Formula & Symmetry & Case & Theory & Result \\
\hline
MgZn3Se4 & P-43m & interstitial Mo, an ordered alloy & r²SCAN & shortest Mo–Se bond length, q = +3 2.71 Å; shortest Mo–Zn bond length, q = +2 2.66 Å; shortest Mo–Zn bond length, q = +1 2.60 Å \\
MgZnSe2 & P-4m2 & molybdenum atom occupying a zinc lattice site, ordered alloy & HSE & shortest Mo–Se bond length, q = -1 2.57 Å; Mo dopant offset from the lattice site at q = -1 0.51 Å \\